First-principles data

## MgAl2TiO6 in #146, S-for-O substitution (site 1 of 2), substitution level 1/24
r²SCAN+D3(BJ) results
remark: doubtful: the cell isn't fully relaxed
substitution energy: 5.48 eV